Compound & Method & Remark & Result \\
\hline
glassy As$_{27}$Se$_{65}$S$_8$ (at.%) & r2SCAN+rVV10 & a learned potential made the glass & mass density (ρ) 4.226 g cm⁻³; tensile modulus 14.0 GPa; mean coordination number 2.27; average bond length 2.389 Å; formation energy E$_f$ 0.00708 eV/atom \\
glassy SnO$_2$-ZnO (molar ratio 60:40) & r2SCAN & a learned potential made the glass & static relative permittivity 15.8 \\